DFT results

monoclinic sodium cobalt silicate by r2SCAN meta-GGA → max. atomic moment 2.43 μ_B, magnetic polarization J 0.00 T, E(lowest non-FM order) − E(FM) -1 meV per magnetic atom; vs experiment: Na2CoSiO4 (phase not stated): ordered moment = 2.7 μB (for Co, 1.2 K)
CuMn2O6Sr (Cmmm, orthorhombic) by r2SCAN+U → max. atomic moment 2.62 μ_B, magnetic polarization J 0.54 T, E(lowest non-FM order) − E(FM) -26 meV per magnetic atom
Cr2VO7 (P21) by r2SCAN+U → max. atomic moment 2.26 μ_B, magnetic polarization J 0.00 T, E(lowest non-FM order) − E(FM) -5 meV per magnetic atom
MnNZr (P4/mmm, tetragonal) by r2SCAN+rVV10 → max. atomic moment 3.72 μ_B, magnetic polarization J 0.43 T, abs(P(EF)) 31 %, E(lowest non-FM order) − E(FM) -134 meV per magnetic atom
Br3CsTc (P63/mmc, hexagonal) by r2SCAN+rVV10 (remark: the magnetic order is undecided) → max. atomic moment 0.16 μ_B, magnetic polarization J 0.02 T, abs(P(EF)) 79 %, E(lowest non-FM order) − E(FM) -11 meV per magnetic atom
CoF4Mn (P2/m, monoclinic) by r2SCAN+U → max. atomic moment 4.25 μ_B, magnetic polarization J 0.79 T, E(lowest non-FM order) − E(FM) -16 meV per magnetic atom
Li4O7OsTa (P1, triclinic) by r2SCAN meta-GGA → max. atomic moment 1.26 μ_B, magnetic polarization J 0.00 T, E(lowest non-FM order) − E(FM) -17 meV per magnetic atom
Eu2RhH5 (I4mm) by r2SCAN meta-GGA → max. atomic moment 6.74 μ_B, magnetic polarization J 1.57 T, abs(P(EF)) 97 %, E(lowest non-FM order) − E(FM) 9 meV per magnetic atom